Computed values

RPBE ΔSCF on r²SCAN+rVV10 geometries run on bare RuAl(110), surface Ru atom (bonded to H, 6 Al and 4 Ru, and to C and Ru of the adsorbate; 0.1 Å above the adsorbate-free surface's top heavy atom) beside intact adsorbed Ru(EtCp)2, coverage 1.00 per nm² (remark: its lab check passed, but had no case like this; partly dissociated, with a bond stretched by over 18%; its calibration, in a metal, may not carry over; at best metastable, as a reacted form is lower) finished: binding energy of the Ru 3d5/2 photoemission line (zero at the Fermi level, calibrated using one measured line) = 278.99 eV